Computed values

1. gaseous MoCp2(OH)2, name: bis(cyclopentadienyl)dihydroxomolybdenum: G0W0@ωB97X-D3(BJ)//ωB97X-D3(BJ) (remark: not checked against measurements) ionization energy of occupied level 1, counted from the highest, degenerate levels grouped 6.5 eV, ionization energy of occupied level 2, counted from the highest, degenerate levels grouped 8.0 eV, ionization energy of occupied level 3, counted from the highest, degenerate levels grouped 8.6 eV, ionization energy of occupied level 4, counted from the highest, degenerate levels grouped 9.1 eV, ionization energy of occupied level 5, counted from the highest, degenerate levels grouped 9.7 eV, ionization energy of occupied level 6, counted from the highest, degenerate levels grouped 10.6 eV
2. gaseous TeO2F2, name: difluorodioxotellurium: G0W0@ωB97X-D3(BJ)//ωB97X-D3(BJ) ionization energy of occupied level 1, counted from the highest, degenerate levels grouped 12.9 eV
3. gaseous CF2I2, name: difluorodiiodomethane: G0W0@ωB97X-D3(BJ)//ωB97X-D3(BJ) ionization energy of occupied level 1, counted from the highest, degenerate levels grouped 9.9 eV, ionization energy of occupied level 2, counted from the highest, degenerate levels grouped 10.3 eV, ionization energy of occupied level 3, counted from the highest, degenerate levels grouped 10.8 eV, ionization energy of occupied level 4, counted from the highest, degenerate levels grouped 11.0 eV, ionization energy of occupied level 5, counted from the highest, degenerate levels grouped 11.9 eV, ionization energy of occupied level 6, counted from the highest, degenerate levels grouped 14.7 eV
4. gaseous Sb(OMe)2, name: dimethoxoantimony: G0W0@ωB97X-D3(BJ)//ωB97X-D3(BJ) (remark: not checked against measurements) ionization energy of occupied level 1, counted from the highest, degenerate levels grouped 7.8 eV, ionization energy of occupied level 2, counted from the highest, degenerate levels grouped 10.0 eV, ionization energy of occupied level 3, counted from the highest, degenerate levels grouped 10.5 eV, ionization energy of occupied level 4, counted from the highest, degenerate levels grouped 10.6 eV, ionization energy of occupied level 5, counted from the highest, degenerate levels grouped 11.2 eV, ionization energy of occupied level 6, counted from the highest, degenerate levels grouped 11.3 eV
5. gaseous WF3Cl, name: chlorotrifluorotungsten: G0W0@ωB97X-D3(BJ)//ωB97X-D3(BJ) (remark: not checked against measurements; a ground state's spin is unsure) ionization energy of occupied level 1, counted from the highest, degenerate levels grouped 9.1 eV, ionization energy of occupied level 2, counted from the highest, degenerate levels grouped 13.0 eV, ionization energy of occupied level 3, counted from the highest, degenerate levels grouped 13.3 eV, ionization energy of occupied level 4, counted from the highest, degenerate levels grouped 14.3 eV, ionization energy of occupied level 5, counted from the highest, degenerate levels grouped 15.4 eV, ionization energy of occupied level 6, counted from the highest, degenerate levels grouped 16.1 eV
6. gaseous CH2ClBr, name: bromochloromethane: G0W0@ωB97X-D3(BJ)//ωB97X-D3(BJ) ionization energy of occupied level 1, counted from the highest, degenerate levels grouped 10.9 eV, ionization energy of occupied level 2, counted from the highest, degenerate levels grouped 11.9 eV, ionization energy of occupied level 3, counted from the highest, degenerate levels grouped 14.7 eV, ionization energy of occupied level 4, counted from the highest, degenerate levels grouped 15.6 eV, ionization energy of occupied level 5, counted from the highest, degenerate levels grouped 16.9 eV
7. gaseous BCl(NH2)2, name: diaminochloroborane: G0W0@ωB97X-D3(BJ)//ωB97X-D3(BJ) ionization energy of occupied level 1, counted from the highest, degenerate levels grouped 10.0 eV, ionization energy of occupied level 2, counted from the highest, degenerate levels grouped 11.0 eV, ionization energy of occupied level 3, counted from the highest, degenerate levels grouped 11.5 eV, ionization energy of occupied level 4, counted from the highest, degenerate levels grouped 12.9 eV, ionization energy of occupied level 5, counted from the highest, degenerate levels grouped 13.6 eV, ionization energy of occupied level 6, counted from the highest, degenerate levels grouped 15.6 eV
8. gaseous AlMe2(CF3), name: dimethyl(trifluoromethyl)aluminium: G0W0@ωB97X-D3(BJ)//ωB97X-D3(BJ) ionization energy of occupied level 1, counted from the highest, degenerate levels grouped 10.9 eV
9. gaseous PbF, name: lead monofluoride: G0W0@ωB97X-D3(BJ)//ωB97X-D3(BJ) (remark: not checked against measurements) ionization energy of occupied level 1, counted from the highest, degenerate levels grouped 7.0 eV, ionization energy of occupied level 2, counted from the highest, degenerate levels grouped 12.0 eV, ionization energy of occupied level 3, counted from the highest, degenerate levels grouped 12.3 eV, ionization energy of occupied level 4, counted from the highest, degenerate levels grouped 12.7 eV, ionization energy of occupied level 5, counted from the highest, degenerate levels grouped 13.0 eV, ionization energy of occupied level 6, counted from the highest, degenerate levels grouped 16.1 eV
10. gaseous BH2(NEt2), name: (diethylamino)borane: G0W0@ωB97X-D3(BJ)//ωB97X-D3(BJ) ionization energy of occupied level 1, counted from the highest, degenerate levels grouped 9.6 eV, ionization energy of occupied level 2, counted from the highest, degenerate levels grouped 11.6 eV, ionization energy of occupied level 3, counted from the highest, degenerate levels grouped 12.3 eV, ionization energy of occupied level 4, counted from the highest, degenerate levels grouped 12.6 eV, ionization energy of occupied level 5, counted from the highest, degenerate levels grouped 13.4 eV, ionization energy of occupied level 6, counted from the highest, degenerate levels grouped 13.5 eV
11. gaseous Hf(NH3), name: amminehafnium: G0W0@ωB97X-D3(BJ)//ωB97X-D3(BJ) (remark: not checked against measurements) ionization energy of occupied level 1, counted from the highest, degenerate levels grouped 5.1 eV, ionization energy of occupied level 2, counted from the highest, degenerate levels grouped 5.5 eV, ionization energy of occupied level 3, counted from the highest, degenerate levels grouped 6.4 eV, ionization energy of occupied level 4, counted from the highest, degenerate levels grouped 13.3 eV, ionization energy of occupied level 5, counted from the highest, degenerate levels grouped 18.0 eV, ionization energy of occupied level 6, counted from the highest, degenerate levels grouped 29.1 eV
12. gaseous TeHPh, name: hydrido(phenyl)tellurium: G0W0@ωB97X-D3(BJ)//ωB97X-D3(BJ) ionization energy of occupied level 1, counted from the highest, degenerate levels grouped 8.2 eV